DFT results

reaction O2* → 2 O* on Ru(0001) precovered with 2.0 tmm per nm², 1.02 nm² cell, tmm: trimethylenemethane; RPBE//rev-vdW-DF2 (remark: no saddle, as the path falls straight to the products; the top lies below the separated reactants or products); ΔE from the separately adsorbed products to the top of the proposed path 3.31 eV
SiH4* → SiH3* + H* on Mo(110) precovered with 1.7 (CH3)3CN/nm², slab area 1.75 × 10⁻¹⁴ cm² per cell; r2SCAN+rVV10//rev-vdW-DF2 (remark: the same calculation in rev-vdW-DF2 missed its lab check on clean surfaces' barriers; an adsorbed state may be short-lived; no saddle was found on the path); ΔE from the separately adsorbed products to the top of the proposed path 0.40 eV